r2SCAN+rVV10 run on RbLiPr2S4 (Cmcm) finished: valence-band separation E_v1 − E_v2 = 0.00 eV
DFT (r2SCAN) run on EuNi2B2C (I4/mmm) finished: (ρλ)_max (worst transport axis) = 20.8 ×10⁻¹⁶ Ω m²
DFT (r2SCAN) run on HfZr2B6 (P6/mmm) finished: B–B nearest-neighbor distance = 1.82 angstrom, NN Hf–B separation = 2.53 angstrom, NN Zr–B separation = 2.54 angstrom
r2SCAN+rVV10 run on SrYScTe4 (P2/m) finished: distance to the convex hull = 36 meV/atom, cohesive energy (E_coh) = 4.60 eV per atom, mass density = 5.08 g/cc, formation energy per atom including spin-orbit coupling = -1.659 eV per atom